| Formula | Symmetry | Method | CIELAB lightness | a* value | b* (CIELAB color) | C* |
|---|---|---|---|---|---|---|
| rhombohedral BaAg2Au | R3m | r²SCAN | 79 | -1 | 10 | 10 |
| orthorhombic LaGeF | Cmcm | r²SCAN | 70 | -3 | 8 | 9 |
| orthorhombic zinc telluride | Cmcm | r2SCAN+rVV10 | 67 | -1 | -5 | 5 |
| Zr2PtGa | P21/m | r²SCAN | 76 | 0.00 | 8 | 8 |
| tetragonal Nb5RuIr4 | P4/mmm | r²SCAN | 81 | -3 | -4 | 5 |
| hexagonal MoRu7 | P-6m2 | r²SCAN | 86 | -1 | -1 | 1 |
| orthorhombic Y3IrPt2In2Sn | Amm2 | r²SCAN | 74 | -1 | -2 | 2 |
| ZrTi2Nb | Pmma | r²SCAN | 81 | 2 | 4 | 5 |
| tetragonal LaPdCuGe2 | P4/nmm | r²SCAN | 74 | 2 | 5 | 6 |
| AgIn6Ga2 | C2/m | r²SCAN | 94 | 0.00 | 1 | 1 |
| tetragonal CuAlOSe | P4/nmm | r²SCAN | 68 | 1 | -4 | 4 |
| cubic PtCuZnGa | F-43m | r²SCAN | 78 | 33 | 15 | 36 |
| TiTaPdPt | P4mm | r²SCAN | 79 | -3 | 4 | 4 |
| monoclinic Ca2Ir3Si5 | C2/c | r²SCAN | 72 | 3 | 6 | 7 |
| cubic Laves phase cerium dialuminide | - | r²SCAN | 80 | -3 | 1 | 3 |
| tetragonal Y2PdIn | P4/mmm | r²SCAN | 76 | 0.00 | 5 | 5 |
| orthorhombic Pd2AgAu | Imma | r²SCAN | 80 | 1 | 6 | 6 |
| orthorhombic Sc6Ni5Ga | Cmmm | r²SCAN | 65 | 2 | -7 | 7 |
| tetragonal Ti3Co2Ni | P4/mmm | r²SCAN | 73 | 0.00 | -7 | 7 |
| CaLa8Co2 | C2/m | r²SCAN | 82 | -1 | 3 | 3 |
| tetragonal SrPdAgGa2 | P4/nmm | r²SCAN | 88 | -2 | 12 | 12 |
| BiNb3Te3 | P63/m | r2SCAN+rVV10 | 70 | 1 | 2 | 2 |
| Zr2Au3Al4 | Cmce | r²SCAN | 75 | 0.00 | 1 | 1 |
| hexagonal ordered PtIn0.5Al0.5 | P63/mmc | r²SCAN | 78 | 3 | 1 | 3 |